When LiNbO3 (R3c) is measured, the smallest direct gap is 3.8 eV (single crystal, optical absorption). According to DFT (r2SCAN), ilmenite lithium metaniobate has a theoretical smallest direct gap of 4.444 eV.
According to DFT (PBEsol), rhombohedral indium gallium aluminum phosphide (InGa3Al2P6) (space group R3) (-1% [1-100] uniaxial strain) has a theoretical smallest direct gap of 1.290 eV.
According to hybrid DFT (HSE06), monoclinic Ge2SiN4 (space group Pm) (-2% [010] uniaxial strain) has a theoretical smallest direct gap of 4.777 eV.
According to PBE0@PBE, monoclinic Ge3Sn3N8 (space group Pm) has a theoretical smallest direct gap of 2.679 eV.
At the PW91 level, monoclinic sodium silver indium sulfide (NaAgIn2S4) (space group C2/m) (at 1 GPa) shows a theoretical smallest direct gap of 1.100 eV.
According to DFT (PBEsol), Hf2ZrGeO8 (space group Amm2) has a theoretical smallest direct gap of 2.662 eV.
At the mBJ level, monoclinic Pb7S6Se (space group C2/m) (+2% [001] uniaxial strain) shows a theoretical smallest direct gap of 1.148 eV.
According to GW (G₀W₀@PBE), trigonal SiSSe (space group P3m1) has a theoretical smallest direct gap of 2.296 eV.